First-principles data

| formula | system | functional | remark | result |
|---|---|---|---|---|
| gaseous CoBr | name: cobalt monobromide | ωB97M-V//ωB97X-D3(BJ) | not a one-electron transition, so may not be a spectrum's first strong band | Co 3d contribution to the hole orbital after ionisation without geometry relaxation 75 %; Co 4s contribution to the hole orbital after ionisation without geometry relaxation 22 %; RMS radius of the orbital vacated by vertical ionization 1.1 angstrom |
| surface reaction CHCHC_ads → CHC_ads + CH_ads on Rh(111) with an I precoverage of 4.0 × 10¹⁴ atoms/cm² | periodic surface cell of 1.01 square nanometres | rev-vdW-DF2 | not checked against measurements | reaction energy at infinite separation of the adsorbed species 0.31 eV |